DFT results

FeCoP [P-62m] / PBE / net magnetic moment 0.7 μB/atom